DFT results

O2 adsorbed on Ru(0001) precovered with 3.1 Me-amd per nm², 1.59 nm² cell, Me-amd: N,N'-dimethylacetamidinate by rev-vdW-DF2 (remark: this method missed its lab check on clean surfaces) => adsorption energy (negative if bound) -2.57 eV